crystal  space group  method  shear modulus G [GPa]  E-modulus [GPa]  experimental value
cubic Sr2OsH6  Fm-3m  r2SCAN  34  85  -
Ni4In  I4/m  r2SCAN  60  162  -
tetragonal La2Ni4ZnGe3  P-4m2  r2SCAN  38  102  -
IrTaO4  I41md  r2SCAN  87  236  -
tetragonal Fe2Ge3O8  P4_32_12  r2SCAN+U  45  123  -
monoclinic YCI  C2/m  r2SCAN+D4  15  37  -
orthorhombic Pt3Cu4Zn  Immm  r2SCAN  59  161  -
tetragonal Fe3Co4Si  I4/mmm  r2SCAN  121  305  -
trigonal ZrCu6Si2  P-3m1  r2SCAN  57  152  -
orthorhombic Ba2La2O5  Pnma  r2SCAN  26  69  -
orthorhombic SnSe2  Fdd2  r2SCAN+rVV10  9  22  -
A15 Mo3Sn  Pm-3n  r2SCAN  112  288  -
LaRuIn2  Cmcm  r2SCAN  24  66  -
cubic RuIr7  Fm-3m  r2SCAN  243  599  -
Li4Cu3Mn3Sn2O16  Cm  r2SCAN+U  66  173  -
Ta6ReAu  Pm-3  r2SCAN+rVV10  116  300  -
L12 ZrAl3  Pm-3m  r2SCAN+rVV10  76  187  ZrAl3 (phase not stated): Young's modulus 196 GPa (phase of the measured sample not explicitly stated)
orthorhombic Zr2S  Pnnm  r2SCAN  70  179  -
monoclinic Ca2Zn5Ge  P2_1/m  r2SCAN+rVV10  41  101  -
monoclinic Sr7Cu16MgO24  C2  r2SCAN+U  44  115  -
monoclinic Ba2ZnV2O8  P2_1/c  r2SCAN  28  75  -
tetragonal CaAg6Al2  P4/mmm  r2SCAN  24  65  -
cubic Be3N2  -  r2SCAN+rVV10  202  467  -
tetragonal GdAu2  I4/mmm  r2SCAN  34  91  -